Calculated properties

At the r2SCAN+rVV10 level, monoclinic lithium tetraamidoaluminate (LiAl(NH2)4) in P2_1/c, monoclinic shows an aluminum 3p occupation number per atom of 0.9, a centroid of the occupied Al 3p PDOS (E_VBM = 0) of -3.04 eV, a nitrogen 2p occupation number per atom of 4.5, a centroid of the occupied N 2p PDOS (E_VBM = 0) of -3.02 eV, a hydrogen 1s occupation number per atom of 0.4 and a centroid of the occupied H 1s PDOS (E_VBM = 0) of -5.47 eV.

According to r²SCAN, tetragonal BaMnPF in P4/nmm, tetragonal has a B0 of 57 GPa.

According to r²SCAN, hexagonal HfRh6Ge4 in P-6m2, hexagonal has an average QTAIM atomic volume of Hf of 14.7 Å3, an average QTAIM atomic volume of Rh of 16.5 Å3 and an average QTAIM atomic volume of Ge of 12.9 Å3.

At the r2SCAN+rVV10 shifted to the HSE06 gap level, orthorhombic Cs2LiP in Cmcm, orthorhombic shows an index of refraction for a-polarized light (589 nm) of 3.00, a refractive index at 589 nm for light polarized along b of 3.18 and a real part of the refractive index for E ∥ c at 589 nm of 3.05.